Calculated properties

Crystal; Space group; Theory; Remark; ΔEf [eV/atom]; experiment
InSe (indium monoselenide); I4/mcm; r2SCAN+SOC; -; -0.56; InSe (phase not stated): formation enthalpy = -28 kcal/mol (298 K)
InGa5Al2Se8; P3m1; r2SCAN+D3(BJ); doubtful: it includes the strain energy of another functional's geometry; -0.70; -
AuCuV2Te4; P-6m2; GGA-PBE; -; -0.07; -
SrPbTi2O6; P4/mmm; GGA-PBE; -; -2.72; -
InB5As6; Amm2; LDA; doubtful: it includes the strain energy of another functional's geometry; 0.61; -
bixbyite gallium oxide; -; r²SCAN; doubtful: it includes the strain energy of another functional's geometry; -2.08; Ga2O3 (C2/m): formation enthalpy = -1080 kJ/mol, or -2.24 eV/atom (298 K)
PdSeTe; P3m1; vdW-DF-cx; doubtful: it includes the strain energy of another functional's geometry; -0.31; -
In3GaAs4; P-43m; SevenNet-0 (machine-learned potential); -; -0.25; -
InVO4 (indium vanadate); Cmmm; r²SCAN; doubtful: it includes the strain energy of another functional's geometry; -2.10; -
Ruddlesden-Popper Ba2ZrO4; I4/mmm; GGA-PBEsol; doubtful: it includes the strain energy of another functional's geometry; -3.15; -
PdFeTe2Se2; P2/m; PET-OMat-S (machine-learned potential); doubtful: it relaxed to a cell whose proportions differ from the given one's by over 8%; -0.23; -
Cd8SnSiGe2; I4/mmm; r²SCAN; -; 0.12; -